Calculated properties

Crystal & Space group & Case & Theory & Calculated band gap [eV] \\
\hline
orthorhombic Sr$_{3}$AgIn(001) & Cmcm, orthorhombic & t$_{film}$ = 5.6 Å & hybrid DFT (HSE06) & 0.00 \\
TlF & - & slab model of the (010) surface, ~9 Å thick, outermost Tl replaced by K & DFT (PBEsol) & 3.54 \\